DFT results

At the r2SCAN level, rhombohedral silver tantalate (R3c, #161) (for T = 300 K) shows a frequency below which heat is carried (50%) of 112 cm-1 and a frequency below which heat is carried (90%) of 327 cm-1.
According to r2SCAN+U, tetragonal calcium yttrium molybdenum oxide CaYMo<sub>2</sub>O<sub>8</sub> (I-4, #82) (for T = 300 K) has a frequency below which heat is carried (50%) of 56 cm-1 and a frequency below which heat is carried (90%) of 217 cm-1.